Computed values

At the r²SCAN+U level, CsNiO2 in C2/c, No. 15 shows an effective electron mass at 17° to the a direction of 48 m_0. According to r²SCAN+rVV10, Tl2HgBe2F8 in R-3m, No. 166 has a mn* parallel to the (001) plane of 1.7 m_0 and an effective mass of electrons along the crystallographic c axis of 8.4 m_0. According to r²SCAN, Ag2MnGeS4 in I-4 has a mn* parallel to the (001) plane of 0.29 m_0 and an effective mass of electrons along the crystallographic c axis of 0.38 m_0. Measurements on MoS2 (P63/mmc) find an electron mass of 0.85 m_e (approximate, electron-doped surface layer, density of order 1e13 cm-2, ARPES). According to r²SCAN+rVV10, MoS2 (molybdenum disulfide) in P63/mmc, No. 194 has a mn* parallel to the (001) plane of 0.50 m_0 and an effective mass of electrons along the crystallographic c axis of 7.9 m_0. According to r²SCAN, LaAuOTe in Cmme has an effective electron mass in the a direction of 0.39 m_0, an effective mass of electrons along the crystallographic c axis of 0.70 m_0 and an electron effective mass along b of 1.6 m_0. According to r²SCAN, RbNa2Cu3P2 in R-3m, No. 166 has a mn* parallel to the (001) plane of 0.19 m_0 and an effective mass of electrons along the crystallographic c axis of 1.0 m_0. According to r²SCAN+rVV10, Sr4BiAsO in I4mm, No. 107 has a mn* parallel to the (001) plane of 0.22 m_0 and an effective mass of electrons along the crystallographic c axis of 0.98 m_0. At the r²SCAN level, Tl3ThF7 in Cmcm, No. 63 shows an effective mass of electrons along the crystallographic c axis of 0.26 m_0, an electron effective mass along b of 1.0 m_0 and an effective electron mass in the a direction of 2.1 m_0.